DFT results

1. trigonal Hf6O (P-31c), P_O defect, site fraction 1/6: r2SCAN cell parameter a 5.572 Å, cell parameter along the c axis 10.33 Å, average bond length at the dopant site (6 nearest neighbors) 2.461 Å, relative change in volume per atom 2.155 %
2. orthorhombic MoWN (Imma): PBE cell parameter a 4.204 Å, unit-cell edge length b 4.250 Å, cell parameter along the c axis 8.256 Å, density 13.23 g/cm^3, mean NN distance 2.125 Å, min. internuclear distance 2.122 Å
3. monoclinic In2AlSc3N6 (Cm), O_N defect (next to 1 Al, 4 In and 1 Sc), dopant: O, 8.33%: r2SCAN cell parameter a 16.48 Å, unit-cell edge length b 3.180 Å, cell parameter along the c axis 5.522 Å, average bond length at the dopant site (6 nearest neighbors) 2.316 Å, relative change in volume per atom -0.030 %
4. rhombohedral Sb2Se2Te (R3m), I_Te defect, -1% equibiaxial strain parallel to (0001), I doping level 25%: PBE+D3(BJ) cell parameter a 4.067 Å, cell parameter along the c axis 29.32 Å, average bond length at the dopant site (3 nearest neighbors) 3.131 Å, relative change in volume per atom 1.495 %
5. rock-salt titanium(III) nitride (Fm-3m), vanadium dopant on a Ti site, site fraction 1/16: PBEsol cell parameter a 4.198 Å, average bond length at the dopant site (6 nearest neighbors) 2.093 Å, relative change in volume per atom -0.588 %
6. wurtzite mercury(II) sulfide (P63mc): PBE cell parameter a 4.238 Å, cell parameter along the c axis 6.925 Å
7. rhombohedral SnPbSeTe (R3m): PBEsol cell parameter a 4.372 Å, cell parameter along the c axis 21.40 Å, density 7.488 g/cm^3, mean NN distance 3.041 Å, min. internuclear distance 2.974 Å
8. rhombohedral ordered CdSe0.25Te0.75 (R3m), vanadium dopant on a Cd site (site 1 of 4), dopant: V, 25%: PBEsol cell parameter a 4.469 Å, cell parameter along the c axis 43.65 Å, average bond length at the dopant site (4 nearest neighbors) 2.677 Å, relative change in volume per atom -4.029 %